Simulation summary

We ran hybrid DFT (HSE06) on the (11-20) surface of PdNiCuIn2 [P3m1] (6.4 Å film) and found that its calculated band-gap energy is 0.00 eV.

We ran DFT-LDA on CaAl2O4(010) surface [P21/m, no. 11] (3.8 Å thin film) and found that its calculated band-gap energy is 4.00 eV.

When Cs2ThCl6(111) surface [Fm-3m, no. 225] (6.2 Å thin film) is calculated with DFT (PBEsol), the calculated band-gap energy is 4.99 eV.

We ran DFT (PBEsol) on Fr2SnI4 [I4/mmm, no. 139] and found that its calculated band-gap energy is 0.81 eV.

When Y3Fe2B2N3(100) surface [I4/mmm, no. 139] (3.4 Å thin film) is calculated with vdW-DF2, the calculated band-gap energy is 0.00 eV.

We ran HSEsol on V4Cr2Mn3(10-11) surface [P-3m1, no. 164] (12.6 Å thin film) and found that its calculated band-gap energy is 0.00 eV.

We ran DFT (r2SCAN) on the (100) surface of CdZn4SeTe4 [Imm2] (6.4 Å film) and found that its calculated band-gap energy is 2.05 eV.

When MgGa5(110) surface [C2/m, no. 12] (11.0 Å thin film) is calculated with DFT-LDA, the calculated band-gap energy is 0.00 eV.

When LaAg2Al2 [I4/mmm, no. 139] is calculated with HSE12s, the calculated band-gap energy is 0.00 eV.

When YSc2N3(100) surface [P4/nmm, no. 129] (9.8 Å thin film) is calculated with r2SCAN+rVV10, the calculated band-gap energy is 0.83 eV.

When Pt7Ga2Sn(100) surface [I4/mmm, no. 139] (8.1 Å thin film) is calculated with hybrid DFT (HSE06), the calculated band-gap energy is 0.00 eV.

When a 2D sheet of Hf2Pt3S7Se3 [Cm, no. 8] (thickness 1 layer) is calculated with r2SCAN+rVV10, the calculated band-gap energy is 0.97 eV.

When the (001) surface of Ti5VGa6 [Immm] (5.8 Å film) is calculated with DFT (r2SCAN), the calculated band-gap energy is 0.00 eV.

When Sc4AsP2Se [P4/mmm] is calculated with hybrid DFT (HSE06), the calculated band-gap energy is 0.00 eV.

When Ba2CdAsBi(110) surface [Cmc21, no. 36] (13.7 Å thin film) is calculated with hybrid DFT (HSE06), the calculated band-gap energy is 0.85 eV.

We ran DFT (r2SCAN) on Li2BaGeO4(100) surface [I-42m, no. 121] (8.1 Å thin film) and found that its calculated band-gap energy is 3.44 eV.

When a 2D sheet of V2Se3 [C2/m, no. 12] (thickness 1 layer) is calculated with rev-vdW-DF2, the calculated band-gap energy is 0.00 eV.

When a (101) film of RhAuIn4 (about 7 Å thick ({111} on the underlying cubic axes)) is calculated with HISS+SOC, the calculated band-gap energy is 0.00 eV.

We ran PBEsol+DMFT on Zr4RuAlC2 [P-6m2] and found that its calculated band-gap energy is 0.00 eV.

When BiF3(100) surface [Cmcm, no. 63] (9.5 Å thin film) is calculated with hybrid DFT (HSE06), the calculated band-gap energy is 6.06 eV.

When a 2D sheet of Sn2HfF8 [C2/m, no. 12] (2-layer) is calculated with HISS, the calculated band-gap energy is 6.00 eV.

We ran HSE06+D3(BJ) on a 2D sheet of V2Sn3S10 [C2/m, no. 12] (thickness 1 layer) (remark: doubtful: the cells may be in different spin or electronic states, so their differences needn't come from the stated change) and found that its calculated band-gap energy is 0.45 eV.

When In2AlPSb2(100) surface [I-4m2, no. 119] (6.6 Å thin film) is calculated with hybrid DFT (HSE06), the calculated band-gap energy is 0.60 eV.

We ran DFT-LDA on the (10-10) surface of LiTl2TiCl6 [R-3] (6.0 Å film) and found that its calculated band-gap energy is 0.00 eV.

We ran HISS on YAg2In [Fm-3m] and found that its calculated band-gap energy is 0.00 eV.

When InAlPSb [P21/m, no. 11] is calculated with DFT-LDA, the calculated band-gap energy is 0.00 eV.

We ran HSEsol on SrRhSn [P4/nmm, no. 129] and found that its calculated band-gap energy is 0.00 eV.

When PdAu2Al6(001) surface [Immm, no. 71] (12.6 Å thin film) is calculated with HSEsol+SOC, the calculated band-gap energy is 0.00 eV.

We ran HSE12 on In8Sn3 [C2/m, no. 12] and found that its calculated band-gap energy is 0.00 eV.

When Mg4NiAu2 [R-3m, no. 166] is calculated with rMS-RPBEl, the calculated band-gap energy is 0.00 eV.

When Pd6Ga8Al(10-11) surface [R-3, no. 148] (11.7 Å thin film) is calculated with HISS, the calculated band-gap energy is 0.00 eV.

When MgCu2Se2(11-20) surface [R-3m, no. 166] (11.7 Å thin film) is calculated with DFT (PBEsol), the calculated band-gap energy is 0.50 eV.